Fe2P2O7 [C2/m] (+0.5% uniaxial strain along [010]) was studied in TASK, where its net spin moment equals 0.73 μB per atom.
MnFe6Ge [P-6m2] (ε_[11-20] = +2.4%, uniaxial) was studied in DFT-PBEsol (remark: doubtful), where its near-EF spin polarization equals 8.90 %, its maximum local spin moment equals 2.517 Bohr magnetons, its energy relative to the unstrained structure equals 4.341 meV atom⁻¹ and its stress along the uniaxial loading direction (positive for tension) equals 5.064 GPa.
Within DFT (r2SCAN), AgAl3 [P63/mmc] (using the RuAl3 cell parameters) is found to have a nearest-neighbor distance averaged over all atoms of 2.511 angstrom and an Ag-site bond length averaged over the 11 nearest neighbours of 2.657 angstrom.
Within DFT-PBEsol, Pt3Fe3Cu2 [Cmmm] is found to have a lowest zone-center optical phonon frequency (negative if imaginary) of 86.84 1/cm.
C4H10Cl2N10Zn [C2/c] (at 16 GPa) was studied in r2SCAN+rVV10 (remark: doubtful), where its CBM effective mass equals 2.79 m0.
Within LAK, Sn3SeTe2 [P-3m1] (ε_[0001] = -1%, uniaxial) is found to have a theoretical electronic band gap of 0.23 eV.
Within rSCAN, LiNa2VSe4 [I-42m] is found to have a CBM effective mass of 1.21 m0.
Within M06-SX, Hf3Cr2C2N3 [I4mm] is found to have a theoretical electronic band gap of 0.00 eV.
Li2CrBr4 [C2/m] ((010) in-plane biaxial strain of +1.6%, no out-of-plane cell relaxation) was studied in DFT (r2SCAN), where its net spin moment equals 0.00 μB per atom.
TiMnPtTl [F-43m] was studied in WC (remark: doubtful: it includes the strain energy of another functional's geometry), where its enthalpy of formation equals -0.07 eV per atom.
Al4Bi3Sb [I4mm] was studied in DFT-PBEsol, where its atomic volume equals 27.5 Å³ per atom.
CaCu2In [R-3m] was studied in MACE-MPA-0 (machine-learned potential), where its Hill shear modulus equals 17.88 GPa, its VRH-averaged elastic modulus E equals 45.54 GPa, its C11 equals 101.2 GPa, its C12 equals 56.47 GPa, its C13 equals 16.69 GPa and its C33 equals 22.52 GPa.
Within hybrid DFT (HSE06), 6H-ZnS (ε_[11-20] = +1.5%, uniaxial) is found to have a theoretical minimum direct band gap of 3.280 eV, a hole effective mass (harmonic mean over directions) of 0.439 m0, an energy relative to the unstrained structure of 1.024 meV atom⁻¹ and a stress along the uniaxial loading direction (positive for tension) of 1.298 GPa. When unstrained ZnS (6H, P63mc) is measured, the band gap is 3.84 eV. When unstrained ZnS (phase not stated) is measured, the hole mass is 0.58 m_e (300 K, zincblende and wurtzite not distinguished).
Ca4RhAg3 [R-3m] was studied in PET-MAD-S 1.6 (machine-learned potential), where its atomic volume equals 23.4 Å³ per atom.
Within sX-LDA, Li2MgCdSb2 [P-4m2] (using the Li2MgCdBi2 cell parameters) is found to have a theoretical minimum direct band gap of 0.978 eV and a hole effective mass (harmonic mean over directions) of 0.174 m0.
V2Co3Pd [C2] was studied in PET-OMat-S (machine-learned potential), where its compression modulus equals 179 GPa.
Cd3Mg2Se5 [Imm2] was studied in DFT-PBEsol, where its atomic volume equals 27.4 Å³ per atom.
Within DFT (r2SCAN), Mg2Sn3O8 [C2/m] (using the Mg2Ru3O8 cell parameters) is found to have a compression modulus of 212 GPa.
Within HISS, Ti2W10Al3Cu [Fmm2] (+1.5% biaxial strain in the (001) plane) is found to have a theoretical electronic band gap of 0.00 eV.
HgGeSe [P21/m] was studied in DFT (r2SCAN) (remark: doubtful: it relaxed to a cell whose proportions differ from the given one's by over 8%), where its atomic volume equals 26.2 Å³ per atom.
Within optB88-vdW, Sc2NiGaO6 [R3] is found to have a DOS within ~0.2 eV of EF of 0.331 states/eV per atom, a near-EF spin polarization of 100 % and a maximum local spin moment of 0.750 Bohr magnetons.
AgCoCl3 [Cmc21] was studied in TASK, where its net spin moment equals 0.60 μB per atom.
NbPtSe3Te [Cm] was studied in HSE06+D3(BJ), where its DOS within ~0.2 eV of EF equals 0.390 states/eV per atom.
In2AlSe4 [P-421m] was studied in DFT (r2SCAN), where its atomic volume equals 29.0 Å³ per atom.
Within revTPSS, UPtCu4 [F-43m] (remark: doubtful: the gap is so narrow that the bands may be crossed or inverted) is found to have a theoretical minimum direct band gap of 0.237 eV.
Mn5Co [Amm2] was studied in r2SCAN+rVV10, where its enthalpy of formation equals 0.37 eV per atom.
Li2CdGeS3Te [Cm] was studied in evGW0@r2SCAN, where its theoretical minimum direct band gap equals 3.118 eV.
TlGaF6 [R-3] was studied in hybrid DFT (HSE06), where its theoretical minimum direct band gap equals 4.959 eV.
Within DFT (LDA), PuAl3 [Pm-3m] (+3% biaxial strain in the (001) plane) (remark: doubtful: the result may have an error that comes from the set-up or the analysis) is found to have a maximum local spin moment of 4.790 Bohr magnetons.
Na2PbI4 [Imma] (Imma order with 62% unlike pairs) was studied in hybrid DFT (HSE06), where its ΔE vs. Cmmm order equals 54.00 meV atom⁻¹.
Within SevenNet-0 (machine-learned potential), ScCuSe2 [R-3m] is found to have a Hill shear modulus of 8.91 GPa, a VRH-averaged elastic modulus E of 25.31 GPa, a C11 of 62.08 GPa, a C12 of 28.16 GPa, a C13 of 45.02 GPa and a C33 of 188.0 GPa.
Nb2RuCo3 [R-3m] ((0001) in-plane biaxial strain of +3%, no out-of-plane cell relaxation) was studied in rVV10, where its DOS within ~0.2 eV of EF equals 1.659 states/eV per atom.